Simulation summary

Compound  Symmetry  Case  Method  Remark  Result
triclinic Cd2MgZnO4  P1  -  r2SCAN  -  volume 13.9 Å^3/atom
Fe2Co3Pt5  P4/mmm  (110) surface, 3.8 Å film  HSE06  doubtful: the cells may be in different spin or electronic states, so their differences needn't come from the stated change  vacuum work function 5.04 eV